First-principles data

When FeMn₂C (P2₁/c) is calculated with r²SCAN, the Fe–C nearest-neighbor distance is 1.94 angstrom and the Mn–C nearest-neighbor distance is 1.99 angstrom.
We ran r²SCAN on NiSr₂N₂ (I4/mmm) and found that its bulk-to-shear modulus ratio is 1.89, its longitudinal acoustic velocity is 5.24 km/s, its transverse speed of sound is 2.91 km/s, its average sound velocity is 3.25 km/s, its Debye temperature is 368 K and its κ_min is 0.89 W m-1 K-1.